| crystal | symmetry | functional | remark | result |
|---|---|---|---|---|
| TiVCN | R3m | LAK | doubtful: it includes the strain energy of another functional's geometry | formation energy -1.11 eV per atom |
| LuInH4F2 | I4/mmm | hybrid DFT (HSE06) | - | calculated smallest direct gap 4.317 eV |
| hexagonal TiNiGe | P-6m2, hexagonal | DFT (r2SCAN) | - | elastic Debye temperature 467.1 K |
| Li2HgSiSe3Te | Cc | DFT (r2SCAN) | - | mean electron effective mass 0.15 electron masses |
| monoclinic Na₃Mn₂SbO₆ | C2/m, monoclinic | PBEsol+DMFT | - | calculated band gap 3.02 eV |
| orthorhombic Li₃ReO₄ | Imm2, orthorhombic | DFT-PBEsol | without LO-TO splitting | highest zone-center phonon frequency 903 cm⁻¹ |
| Mg2Cu2PAs | P-6m2 | rSCAN | - | density of states within about 0.2 eV of the Fermi level 0.078 states/eV per atom |
| rhombohedral Ti₂Ta₂Ru₂Co₃Ni₃ | R3m, rhombohedral | DFT-PBEsol | - | volume 12.8 Å³ per atom |